Within r²SCAN, ScTi7In2C4P2 (space group #39) (long dopant–dopant distance) (remark: doubtful: the cell, or its vacuum, may be too small for this result) is found to have a defect–defect interaction energy (negative if attractive) of -0.042 eV. Within HSE, Ga12Al4AsN13P2 (space group #156) (long dopant–dopant distance) (remark: doubtful: it includes the strain energy of another functional's geometry) is found to have a defect–defect interaction energy (negative if attractive) of -1.372 eV. NiSb7Te6 (space group #1) (dopant pair: middle) was studied in LDA+U (remark: doubtful: it includes the strain energy of another functional's geometry), where its defect–defect interaction energy (negative if attractive) equals -0.439 eV. Sc7WSi16 (space group #9) (long dopant–dopant distance) was studied in MACE-MPA-0 (machine-learned potential), where its defect–defect interaction energy (negative if attractive) equals 0.056 eV. Cu6As2PS7 (space group #9) (dopant pair: middle) was studied in PET-OMat-S (machine-learned potential), where its defect–defect interaction energy (negative if attractive) equals -0.003 eV. Within HSE, Ta4Ir4Al7Pb (space group #139) (dopant pair: middle) (remark: doubtful: it includes the strain energy of another functional's geometry) is found to have a defect–defect interaction energy (negative if attractive) of -0.117 eV. Within HSE, Sc6Te5BrS6 (space group #12) (closely spaced impurity pair) (remark: doubtful: it includes the strain energy of another functional's geometry) is found to have a defect–defect interaction energy (negative if attractive) of -1.371 eV. Within HSE06+D3(BJ), WTiMo2Se7S (space group #1) (dopant pair: middle) (remark: doubtful: it includes the strain energy of another functional's geometry) is found to have a defect–defect interaction energy (negative if attractive) of 0.083 eV.